{"formula": "Ni2GeO4", "sg": "Fd-3m", "case": "-0.8% biaxial strain in the (001) plane", "xc": "PET-OMat-S (machine-learned potential)", "energy relative to the unstrained structure [meV atom⁻¹]": 1.157, "average of the two in-plane principal stresses (tension taken as positive) [GPa]": -2.199}
{"formula": "ZrI4", "sg": "P-43m", "case": "-2% biaxial strain in the (001) plane", "xc": "rev-vdW-DF2", "energy relative to the unstrained structure [meV atom⁻¹]": 1.675, "average of the two in-plane principal stresses (tension taken as positive) [GPa]": -0.298}
{"formula": "trigonal ZrS₂", "sg": "P3̄m1, No. 164", "case": "ε_biax = -1.5% in the (0001) plane", "xc": "PET-OMat-S+D3(BJ) (machine-learned potential)", "energy relative to the unstrained structure [meV atom⁻¹]": 4.486, "average of the two in-plane principal stresses (tension taken as positive) [GPa]": -2.306}
{"formula": "rhombohedral C₃Si₂", "sg": "R3m, No. 160", "case": "ε_biax = -1% in the (112̄0) plane", "xc": "MEAM (force field)", "energy relative to the unstrained structure [meV atom⁻¹]": -3.465, "average of the two in-plane principal stresses (tension taken as positive) [GPa]": -5.359}
{"formula": "monoclinic SnGeSi₂O₈", "sg": "Pm, No. 6", "case": "+1.6% axial strain in the [001] direction", "xc": "MACE-MPA-0 (machine-learned potential)", "energy relative to the unstrained structure [meV atom⁻¹]": 1.709, "axial stress under uniaxial loading (tensile positive) [GPa]": 3.596}
{"formula": "tetragonal RbKCl₂", "sg": "P4/mmm, No. 123", "case": "+0.5% axial strain in the [100] direction", "xc": "PW91", "energy relative to the unstrained structure [meV atom⁻¹]": 0.050, "axial stress under uniaxial loading (tensile positive) [GPa]": 0.087}
{"formula": "trigonal Y₃C₂Br", "sg": "P3̄m1, No. 164", "case": "ε_biax = -1.5% in the (0001) plane", "xc": "DFT-PBEsol", "energy relative to the unstrained structure [meV atom⁻¹]": 6.847, "average of the two in-plane principal stresses (tension taken as positive) [GPa]": -3.541}
{"formula": "GeBi2STe3", "case": "sheet, +4.5% uniaxial strain in its plane, at right angles to a shortest lattice vector", "xc": "DFT (LDA)", "energy relative to the unstrained structure [meV atom⁻¹]": 10.06, "uniaxial stress (tension positive) [N/m]": 3.489}
{"formula": "hexagonal In₂SeS", "sg": "P6̄m2, No. 187", "case": "+2% (0001) biaxial strain, out-of-plane dimension fixed", "xc": "rev-vdW-DF2", "energy relative to the unstrained structure [meV atom⁻¹]": 5.915, "average of the two in-plane principal stresses (tension taken as positive) [GPa]": 1.627}
{"formula": "monoclinic ScAlGa₂N₄", "sg": "Pm, No. 6", "case": "+5.4% [001]/[100] shear strain", "xc": "PET-OMat-S (machine-learned potential)", "energy relative to the unstrained structure [meV atom⁻¹]": 8.937, "shear stress τ [GPa]": 4.255}
{"formula": "tetragonal BaSr₂Sn₃O₉", "sg": "P4/mmm, No. 123", "case": "ε_biax = -0.8% in the (001) plane", "xc": "rigid-ion Morse (force field)", "energy relative to the unstrained structure [meV atom⁻¹]": 1.754, "average of the two in-plane principal stresses (tension taken as positive) [GPa]": -2.615}
{"formula": "hexagonal BaSi₂", "sg": "P6/mmm, No. 191", "case": "-1% axial strain in the [11̄00] direction", "xc": "MACE-MPA-0 (machine-learned potential)", "energy relative to the unstrained structure [meV atom⁻¹]": 0.299, "axial stress under uniaxial loading (tensile positive) [GPa]": -0.368}